Calculated properties

Crystal & Space group & Case & Theory & Remark & Result \\
\hline
tetragonal Cr1 Zn3 & I4/mmm, No. 139 & spins antiparallel between neighbouring (110) planes & HSE06 hybrid DFT & doubtful: it includes the strain energy of another functional's geometry & energy relative to the ferromagnetic start 22.54 meV per Cr atom \\
orthorhombic Ba1 Ga2 Se2 Te2 & Cccm, No. 66 & - & HSE06 hybrid DFT & - & theoretical band gap 1.88 eV \\